Computed values

hydrogenated amorphous silicon carbonitride (a-SiCN:H, 39 at.% H, Si36N22C28H54 cell), reaction Si-H + HF → Si-F + H2 of one molecule with one Si-H bond, at one 1.5 Å bond picked as typical, with the attacked Si bonded to 1 H, 1 N and 2 C, and the leaving H to 1 Si, with the molecule beside it, before it reacts | r²SCAN+rVV10 (remark: the glass is a bond-switching model) | QTAIM charge of the attacked Si center: 2.82 e | net Bader charge on the departing H: -0.68 e | Bader charge of the fluorine from the molecule: -0.81 e | Bader charge of the transferred hydrogen: 0.71 e
organosilicate glass (SiCOH) with two methyl groups to three Si (modelled as Si27C18O45H54), reaction Si-CH3 + HF → Si-F + CH4 of one molecule with one Si-CH3 bond, at one 1.84 Å bond picked for a low product, with the attacked Si bonded to 3 O and 1 C, and the leaving C to 3 H and 1 Si at angles of 107°, 112° and 113° to the bond, with the molecule beside it, before it reacts | r²SCAN+rVV10 (remark: the glass is a bond-switching model) | QTAIM charge of the attacked Si center: 3.16 e | net Bader charge on the departing C: -0.76 e | Bader charge of the fluorine from the molecule: -0.80 e | Bader charge of the transferred hydrogen: 0.76 e